First-principles data

Within PBEsol on HSE06 geometries, the B–S complex (BC–SC) in 4H-silicon carbide in P63mc, no. 186 (4H polytype, charge 0, spin 1/2, on the hexagonal site of C and the quasi-cubic site of C, about C1 symmetry, nucleus: Si with 4 C at 1.88 to 1.90 Å, 2.73 Å from the atom with the most spin) (remark: probably depends on the cell's size; the isotropic part lacks core polarization) is found to have a ²⁹Si Fermi contact term of 1.76 MHz and an A_dip(²⁹Si) (A∥ = A_iso + 2A_dip) of -2.13 MHz.